Simulation summary

We ran GGA-PBEsol on Ti2Zr3Al [R32] and found that its lattice constant a is 5.272 Å and its lattice constant c is 14.55 Å.

When trigonal TaWSi2C4 [P3m1, No. 156] is calculated with r²SCAN, the lattice constant a is 3.169 Å and the lattice constant c is 10.98 Å.

When P at the Ge position in monoclinic Si7Ge [Cm, No. 8] (on 1 of 4 sublattice sites) is calculated with GGA-PBE, the lattice constant a is 14.35 Å, the lattice constant b is 3.865 Å, the lattice constant c is 6.721 Å, the mean distance from the doped site to its 4 nearest neighbours is 2.358 Å and the change in volume per atom is -0.968 %.

We ran GGA-PBEsol on Cl at the O position in orthorhombic Cs2O [Pnnm, No. 58] (on 1 of 8 sublattice sites) and found that its lattice constant a is 7.210 Å, its lattice constant b is 7.038 Å, its lattice constant c is 4.252 Å, its mean distance from the doped site to its 4 nearest neighbours is 3.263 Å and its change in volume per atom is 13.92 %.

We ran GGA-PBE on Fe at the Co position in orthorhombic CoPtSi2 [Pmc21, No. 26] (on 1 of 8 sublattice sites) and found that its lattice constant a is 3.369 Å, its lattice constant b is 5.999 Å, its lattice constant c is 5.333 Å, its mean distance from the doped site to its 10 nearest neighbours is 2.525 Å and its change in volume per atom is -0.029 %.

When Si at the P position in CuAu-type InGaP2 (on 1 of 16 sublattice sites) is calculated with GGA-PBEsol, the lattice constant a is 3.987 Å, the lattice constant c is 5.710 Å, the mean distance from the doped site to its 4 nearest neighbours is 2.455 Å and the change in volume per atom is 0.394 %.

When orthorhombic GaAlNAs [Pmc21, No. 26] is calculated with GGA-PBE, the lattice constant a is 3.567 Å, the lattice constant b is 6.263 Å and the lattice constant c is 5.878 Å.

When Bi substituting for Pt (next to 6 Se) in PtSSe [P3m1] (1 in 8) is calculated with PBE+D3(BJ), the lattice constant a is 3.661 Å, the lattice constant c is 10.51 Å, the mean distance from the doped site to its 6 nearest neighbours is 2.775 Å and the change in volume per atom is 3.144 %.

When delta′-Ti2N is calculated with GGA-PBEsol, the lattice constant a is 4.108 Å and the lattice constant c is 8.771 Å. Experimentally, it has a = 4.14, c = 8.805 Å (δ', 298 K, nominal composition, outside single-phase range).

When Sb at the Al position in hexagonal YRu3Al2 [P6/mmm, No. 191] (on 1 of 12 sublattice sites) is calculated with GGA-PBEsol, the lattice constant a is 5.443 Å, the lattice constant c is 3.924 Å, the mean distance from the doped site to its 6 nearest neighbours is 2.572 Å and the change in volume per atom is 1.299 %.

When Ni at the Si position (site 8 of 8) in monoclinic Hf4ZrTi2IrSi8 [Pm, No. 6] (on 1 of 16 sublattice sites) is calculated with r²SCAN, the lattice constant a is 6.674 Å, the lattice constant b is 3.761 Å, the lattice constant c is 10.20 Å, the mean distance from the doped site to its 9 nearest neighbours is 2.619 Å and the change in volume per atom is -0.180 %.

When Al substituting for Cd (next to 6 S) in Cd4S3Te [R-3m] (1 in 16) is calculated with r²SCAN, the lattice constant a is 3.961 Å, the lattice constant c is 38.95 Å, the mean distance from the doped site to its 6 nearest neighbours is 2.535 Å and the change in volume per atom is -0.325 %.

When Pd at the Ni position (site 2 of 3) in orthorhombic Co3Pt2Ni3 [Pmmm, No. 47] (16.7% Pd-doped) is calculated with GGA-PBEsol, the lattice constant a is 3.592 Å, the lattice constant b is 3.684 Å, the lattice constant c is 7.261 Å, the mean distance from the doped site to its 12 nearest neighbours is 2.607 Å and the change in volume per atom is 2.487 %.

We ran GGA-PBEsol on N at the C position (site 1 of 3) in trigonal Ge2Si3C3Sn2 [P3m1, No. 156] (on 1 of 9 sublattice sites) and found that its lattice constant a is 3.600 Å, its lattice constant c is 14.81 Å, its mean distance from the doped site to its nearest neighbour is 1.818 Å and its change in volume per atom is 0.154 %.

When trigonal GaAlPAs [P3m1, No. 156] is calculated with r²SCAN, the lattice constant a is 3.925 Å and the lattice constant c is 6.469 Å.

We ran GGA-PBEsol on Li at the Mg position in rhombohedral MgO2 [R-3m, No. 166] (on 1 of 8 sublattice sites) and found that its lattice constant a is 3.160 Å, its lattice constant c is 10.37 Å, its mean distance from the doped site to its 6 nearest neighbours is 2.105 Å and its change in volume per atom is -0.755 %.